Crystal	Space group	Case	Theory	Remark	Result
ordered WVS₃.₅Se₀.₅	P1, No. 1	Ta-on-vanadium substitution (site 1 of 2), site fraction 1/4	r2SCAN+D3(BJ)	-	electronic density of states near the Fermi level (within about 0.4 eV) 0.172 states/eV per atom; spin polarization near the Fermi level -52.38 %; M_tot per cell 3.738 μB; highest spin moment of any atom 1.083 μB
CsMgBr₃(101̄0)	P6₃/mmc, No. 194	film thickness 13.1 Å	MS-PBEl	-	CBM depth below vacuum 0.99 eV
MgCrO₄	C2/m, No. 12	neutral O self-interstitial, 24 atoms per supercell	HSE06 hybrid DFT	-	calculated widest band gap in the vicinity of the Fermi level 2.898 eV; calculated E_LUMO − E_HOMO 2.898 eV
CaFe₂Si₂	Fmmm, No. 69	-	HSE06 hybrid DFT	doubtful: the cell isn't fully relaxed	V/N 15.6 Å³/atom
GaAl₅P₃As₃	Pmm2, No. 25	neutral Al vacancy (site 1 of 5), 24 atoms per supercell	DFT (PBEsol)	-	average outward displacement of the defect's nearest neighbors -0.179 Å; maximum host-atom displacement 0.187 Å
Ti₃Mo₂Pt(110)	P4/mmm, No. 123	film thickness 4.4 Å	HISS	-	calculated energy gap 0.00 eV
Ru₂Co₃Ni₅Ag₆	P1, No. 1	-	HSE06 hybrid DFT	doubtful: it includes the strain energy of another functional's geometry	formation energy per atom 0.24 eV/atom
MgYSn2	I4/mmm	-	mBEEF	-	electronic density of states near the Fermi level (within about 0.4 eV) 0.463 states/eV per atom
Mg₃Hf₃Zr	P6₃/m, No. 176	neutral Zr vacancy, 28-atom supercell, referenced to the pure elements	SCAN+rVV10	doubtful: it includes the strain energy of another functional's geometry	energy of formation 2.88 eV
ScZrTaO₆(100)	P4₂nm, No. 102	film thickness 9.6 Å	DFT-LDA	-	E_vac − E_VBM 7.95 eV
Zr₅FeZn₄(110)	P4/mmm, No. 123	film thickness 9.2 Å	HSE06 hybrid DFT	-	calculated energy gap 0.00 eV
Cu₁₄AlSn	Amm2, No. 38	neutral interstitial B, 48 atoms per supercell	DFT (PBEsol)	-	electronic density of states near the Fermi level (within about 0.4 eV) 0.296 states/eV per atom
Pb5SnS5Se	P3m1	Te substituting for Se, 1 in 4	r2SCAN+rVV10	-	energy of substitution 0.52 eV
Ti₁₀Si₇	P3̄1m, No. 162	-	r2SCAN meta-GGA	-	electronic density of states near the Fermi level (within about 0.4 eV) 0.672 states/eV per atom
Pt₂B	P6₃/mmc, No. 194	Ru-on-Pt substitution, site fraction 1/16	HSEsol	-	electronic density of states near the Fermi level (within about 0.4 eV) 0.367 states/eV per atom
ordered V₂Se₀.₇₅S₀.₂₅	I4mm, No. 107	-	MS-PBEl	doubtful: it includes the strain energy of another functional's geometry	excess enthalpy over a mechanical mixture of P4/nmm V₂Se and P4/nmm V₂S -0.700 meV per atom